Simulation summary

Calculations on CoCp(CO)2 adsorbed on Ge(100)-(2×1), with one Cl on each dimer atom (coverage 0.78 per nm², intact) with r²SCAN+rVV10 yield a d_min(Co_ads···Cl_surf), nonbonded of 3.33 Å, a maximum adsorption-induced Co–C bond length change of 0.043 Å and a maximum change in C–C bond length upon adsorption of -0.031 Å.